With PBEsol, we obtain for tetragonal U₄Ir₄TlIn (space group P4/m) ((001) plane strained biaxially by +2.25%, remaining dimensions unchanged) a net moment of 0.42 μB per atom.
Calculations on tetragonal MgHfRh₄Zn₂ (space group P4/mmm) with r2SCAN yield an energy of formation of -0.73 eV per atom.
Calculations on cubic Lu₄AsP₃ (space group Pm-3m) with PBEsol yield a density of 8.709 g/cm³, a mean distance to the nearest neighbour of 2.745 Å, a lattice constant a of 5.490 Å and a mean distance from the Lu site to its 6 nearest neighbours of 2.745 Å.
Calculations on NbAu4 (space group I4/mmm) with r2SCAN yield a lattice constant a of 2.926 Å, a lattice constant c of 20.43 Å, a density of 16.72 g/cm³ and a mean distance to the nearest neighbour of 2.888 Å.
Calculations on BaCaTe2 (space group P4/mmm) with r2SCAN yield a volume of 38.9 Å³ per atom.
Calculations on MgNi2O3 (space group C2/m) with rigid-ion Morse (force field) yield a bulk modulus of 185 GPa.
Calculations on cubic ScIrCoSn (space group F-43m) with WC (remark: doubtful: it includes the strain energy of another functional's geometry) yield an energy of formation of -0.54 eV per atom.
With r2SCAN, we obtain for monoclinic Sb₄SSe₅ (space group C2/m) a lattice constant a of 18.40 Å, a lattice constant b of 4.050 Å, a lattice constant c of 7.961 Å, a density of 5.208 g/cm³, a mean distance to the nearest neighbour of 2.651 Å and a β of the conventional cell of 100.8 °.
With AM05, we obtain for monoclinic CoCrRhSe₄ (space group Cm) (uud state) a net moment of 0.12 μB per atom.
With LDA, we obtain for monoclinic NbRu₄Mo (space group C2/m) a density of states within about 0.2 eV of the Fermi level of 1.230 states/eV per atom.
Calculations on tetragonal Ba₂Au₃Al₄As (space group P-4m2) with HISS yield a calculated band gap of 0.00 eV.
Calculations on monoclinic CdNb₂O₆ (space group C2/m) ((001) plane strained biaxially by -3.6%, remaining dimensions unchanged) with DSH yield a calculated smallest direct gap of 5.758 eV and a median energy of the optical transitions of 10.53 eV.